Computed values

Crystal; Space group; System; Method; Ionization energy [eV]
ThNb2O7; C2/m; (20-1)-oriented surface; DFT-r2SCAN; 7.30
Rb2TaNiS4; C2/c; (001)-oriented surface; r2SCAN+rVV10; 3.77
NaGe2N3; Cmc21; (110)-oriented surface; r2SCAN+rVV10; 4.85
RbTiNbO5; Pnma; (001)-oriented surface; DFT-r2SCAN; 5.55